Simulation summary

## amorphous In-Ga-Zn-O (In:Ga:Zn = 10:1:1), O atom (bonded to 2 In and 1 Ga; 3.06 Å from the defect) at interstitial H (charge -1; as a hydroxyl; nearest metals In at 2.6 Å, Ga at 2.7 Å, In at 2.7 Å, In at 2.7 Å and In at 2.8 Å)
DFT (r2SCAN) results
remark: such values missed their lab check; a learned potential made the glass; it may ionize in a larger cell; metals trap two of the electrons, and in HSE06 such forms are almost never as stable as charge +1
¹⁷O QCC (C_Q): -3.53 MHz
η$_Q$: 0.72

## amorphous In-Ga-Zn oxide (In:Ga:Zn = 2:1:2), O atom (bonded to 1 In, 1 Ga and 1 Zn at 1.89 to 2.10 Å), defect-free, quenched sample 2
HSE06 on r2SCAN geometries results
remark: such values missed their lab check; a learned potential made the glass
¹⁷O QCC (C_Q): 5.81 MHz

## amorphous In-Ga-Zn-O (In:Ga:Zn = 3:2:1), O atom (bonded to 3 Ga at 1.88 to 1.93 Å), pristine, quenched model 1
DFT (r2SCAN) results
remark: such values missed their lab check; a learned potential made the glass
¹⁷O QCC (C_Q): 5.40 MHz
η$_Q$: 0.32

## amorphous-phase In$_2$O$_3$, O atom (bonded to 4 In; 3.12 Å from the defect) at interstitial H (charge +1; as a hydroxyl; nearest metals In at 2.6 Å, In at 2.6 Å, In at 2.6 Å, In at 3.1 Å and In at 3.5 Å)
DFT (r2SCAN) results
remark: such values missed their lab check; a learned potential made the glass
¹⁷O QCC (C_Q): 2.75 MHz
η$_Q$: 0.72

## amorphous-phase Ga$_2$O$_3$, O atom (bonded to 3 Ga; to 2 Ga without the defect; 2.63 Å from the defect) at interstitial H (charge -1; as H on metal; nearest metals Ga at 1.6 Å, Ga at 2.4 Å, Ga at 2.6 Å, Ga at 2.9 Å and Ga at 2.9 Å)
DFT (r2SCAN) results
remark: such values missed their lab check; a learned potential made the glass; the structure isn't a minimum in HSE06; usually not the lowest form at this charge
¹⁷O QCC (C_Q): 6.11 MHz
η$_Q$: 0.76

## amorphous In-Ga-Zn-O (In:Ga:Zn = 1:1:2), O atom (bonded to 2 In and 2 Zn at 1.92 to 2.18 Å), pristine, quenched model 5
DFT (r2SCAN) results
remark: such values missed their lab check; a learned potential made the glass
¹⁷O QCC (C_Q): -2.35 MHz
η$_Q$: 0.81

## melt-quenched amorphous InGaZnO$_4$ (quench rate 270 K/ps), O atom (bonded to 2 In and 2 Zn; 3.48 Å from the defect) at interstitial H (charge -1; as a hydroxyl; nearest metals Ga at 2.5 Å, Zn at 2.6 Å, Zn at 2.7 Å, In at 2.7 Å and Zn at 2.8 Å)
HSE06 on r2SCAN geometries results
remark: such values missed their lab check; a learned potential made the glass; it may ionize in a larger cell; metals trap two of the electrons, and in HSE06 such forms are almost never as stable as charge +1; includes a lasting rearrangement of the glass
¹⁷O QCC (C_Q): 2.16 MHz

## amorphous In-Ga-O with In:Ga = 1:2, O atom (bonded to 1 In and 2 Ga; 3.49 Å from the defect) at an O vacancy (charge 0; the missing O was bonded to 1 In and 3 Ga; nearest metals In at 1.8 Å, Ga at 1.9 Å, Ga at 2.3 Å, Ga at 2.3 Å and Ga at 3.2 Å)
DFT (r2SCAN) results
remark: such values missed their lab check; a learned potential made the glass
¹⁷O QCC (C_Q): 4.83 MHz
η$_Q$: 0.61

## amorphous In-Ga-Zn-O (In:Ga:Zn = 2:1:1), O atom (bonded to 3 In and 1 Zn; 3.18 Å from the defect) at an O vacancy (charge +2; the missing O was bonded to 3 In and 1 Zn; nearest metals In at 2.2 Å, In at 2.6 Å, Zn at 2.7 Å, In at 2.7 Å and In at 3.3 Å)
HSE06 on r2SCAN geometries results
remark: such values missed their lab check; a learned potential made the glass; includes a lasting rearrangement of the glass
¹⁷O QCC (C_Q): 2.86 MHz

## amorphous In-Ga-Zn-O (In:Ga:Zn = 3:1:2), O atom (bonded to 2 In and 2 Zn; 3.99 Å from the defect) at interstitial H (charge +1; as a hydroxyl; nearest metals In at 2.6 Å, In at 2.7 Å, In at 2.7 Å, Zn at 2.9 Å and Ga at 3.0 Å)
HSE06 on r2SCAN geometries results
remark: such values missed their lab check; a learned potential made the glass; the structure isn't a minimum in HSE06
¹⁷O QCC (C_Q): -2.32 MHz

## amorphous In-Ga oxide (In:Ga = 3:1), O atom (bonded to 2 In and 1 Ga at 1.82 to 2.18 Å), defect-free, quenched sample 1
DFT (r2SCAN) results
remark: such values missed their lab check; a learned potential made the glass
¹⁷O QCC (C_Q): 4.46 MHz
η$_Q$: 0.71

## amorphous In-Ga-Zn oxide (In:Ga:Zn = 1:2:1), O atom (bonded to 1 In and 2 Ga at 1.80 to 2.09 Å), defect-free, quenched sample 4
DFT (r2SCAN) results
remark: such values missed their lab check; a learned potential made the glass
¹⁷O QCC (C_Q): 6.67 MHz
η$_Q$: 0.22